Simulation summary

formula; space group; case; method; remark; result; measured
Ta-Ir-Cu compound TaIrCu4; No. 216; neutral Ta-on-Ir antisite (Ta_Ir), 24-site supercell; PBEsol; -; density of states within about 0.4 eV of the Fermi energy 0.630 states/eV per atom; -
zirconium cobalt silicide (ZrCoSi); No. 62; -; r2SCAN; -; "lattice parameter a 6.454 Å; b-axis lattice constant 3.845 Å; cell length c 7.074 Å; calculated density 6.744 g/cc; average nearest-neighbor distance 2.454 Å; closest atom–atom distance 2.324 Å"; -
ZrSe2I2; -; P substituting for Se (site 1 of 2) in a sheet, 1 in 12; HSEsol; -; VBM depth below vacuum 5.93 eV; -
Mg2Rh; Cmcm; (010) surface, 13.6 Å film; WC; -; vacuum work function 3.30 eV; -
Zr-In-Ga compound Zr2InGa2; No. 127; Pb at the Ga position (Pb_Ga), site fraction 1/12; r2SCAN; -; substitution energy E_sub 1.95 eV; -
SrNi2TeO6; No. 146; -; PBEsol+DMFT; -; "largest local d moment surviving at long times in the paramagnet 1.890 μ_B; largest instantaneous d-shell moment m_inst 1.923 μ_B"; -
Mg-Zr-Zn compound MgZr5Zn4; No. 123; (101) surface plane, d_slab = 6.5 Å; HSE06; -; density of states within about 0.2 eV of the Fermi energy 0.617 states/eV per atom; -
MgZrZn2; Fm-3m; -; r2SCAN; -; "lattice parameter a 6.536 Å; calculated density 5.859 g/cc; average nearest-neighbor distance 2.830 Å; closest atom–atom distance 2.830 Å"; -
In3AlN2As2; No. 8; (010) surface plane, d_slab = 7.3 Å; HSE06; doubtful: it includes the strain energy of another functional's geometry; surface formation energy 0.31 J/m^2; -
barium cobalt oxide (BaCo2O3); No. 10; -; LDA; -; net spin moment 0.54 Bohr magnetons per atom; -
In3Ga2AsSb4; No. 44; (100) surface plane, d_slab = 8.9 Å; r2SCAN; -; EA 3.99 eV; -
Sc-Ag compound Sc2Ag3; No. 139; (110) surface plane, d_slab = 9.8 Å; r2SCAN; -; density of states within about 0.2 eV of the Fermi energy 0.772 states/eV per atom; -
Nb2PtRh5; P4/mmm; far pair; r2SCAN; doubtful: the average over energy may be far from the value at the Fermi level itself, and can even change the other way; density of states within about 0.4 eV of the Fermi energy 0.571 states/eV per atom; -
Nb-Mo-Ir-Rh compound Nb4Mo8Ir3Rh; No. 8; -; HSE06; doubtful: it includes the strain energy of another functional's geometry; alloy formation enthalpy from the Ama2 parent compounds NbMo2Ir and NbMo2Rh -0.777 meV/atom; -
gallium aluminum phosphide (Ga5Al2P7); No. 160; neutral P-on-Ga antisite (P_Ga) (site 4 of 5), relative to the pure elements, supercell of 42 atoms; HSE06; doubtful: it includes the strain energy of another functional's geometry; formation energy E_f 3.28 eV; -
lanthanum gold germanide (LaAuGe); No. 187; (11-20) surface plane, d_slab = 6.6 Å; HSE06; -; vacuum work function 3.78 eV; -
HP-clinoenstatite MgSiO3; -; -; PBE0; -; "computed widest DOS gap near the Fermi level EF 7.410 eV; computed occupied-unoccupied gap 7.410 eV"; MgSiO3 (enstatite, Pbca): band gap 8.8 eV (300 K, normal-incidence specular reflectance)
HfCu2In; Fm-3m; (110) surface, 4.5 Å film; LDA; -; vacuum work function 4.45 eV; -
rubidium sodium phosphide (Rb2NaP); No. 194; (10-10) surface plane, d_slab = 18.2 Å; HSE06; doubtful: it includes the strain energy of another functional's geometry; surface formation energy 0.43 J/m^2; -
VMo3Ge5Si3; No. 6; neutral vacant Si site (Va_Si) (next to 3 Ge, 4 Mo, 2 Si and 1 V), 24-site supercell; LDA; -; density of states within about 0.4 eV of the Fermi energy 0.478 states/eV per atom; -
strontium gallium silicide (SrGaSi); No. 187; (11-20) surface plane, d_slab = 16.6 Å; r2SCAN; -; computed band-gap energy 0.00 eV; -
thorium ruthenium silicide (ThRuSi3); No. 107; -; r2SCAN; -; ΔEf -0.75 eV atom⁻¹; -
GaAl5As2Sb4; No. 156; neutral As-on-Sb antisite (As_Sb) (site 4 of 4), relative to the pure elements, supercell of 48 atoms; PBEsol; -; formation energy E_f -0.59 eV; -
HfTeSe4; P2/m; -; PET-OMAD-S+D3(BJ) (machine-learned potential); -; atomic volume 24.0 A^3/atom; -
LaPbO2Cl; No. 11; -; SevenNet-0+D3(BJ) (machine-learned potential); without LO-TO splitting; maximum zone-center phonon frequency (no LO-TO splitting) 443 cm-1; -
Mg4CuO5; I4/mmm; Bi substituting for Cu, 1 in 5; SCAN+rVV10; -; "density of states within about 0.4 eV of the Fermi energy 0.068 states/eV per atom; spin polarisation near the Fermi level -86.89 %; net spin magnetic moment per cell 3 μ_B; largest local magnetic moment (spin contribution) 0.517 μ_B"; -
Sr2OPo; P4/nmm; -; PBEsol; -; effective mass of electrons 0.31 m_e; -
ScNiAlN; P4/nmm; (100) surface, 9.9 Å film; PBEsol; -; vacuum work function 3.68 eV; -
indium gallium arsenide (InGa3As4); No. 156; Si at the In position (Si_In), site fraction 1/4; PBEsol+D3; doubtful: it includes the strain energy of another functional's geometry; substitution energy E_sub 0.65 eV; -
Ca3YPd4; P4/mmm; -; PBEsol; -; computed band-gap energy 0.00 eV; -
Fe-Co compound FeCo5; No. 189; (10-10) surface plane, d_slab = 14.8 Å; r2SCAN; -; net spin moment 1.91 Bohr magnetons per atom; -
PdAuBi6; R-3; (11-20) surface, 7.0 Å film; r2SCAN; -; density of states within about 0.2 eV of the Fermi energy 0.299 states/eV per atom; -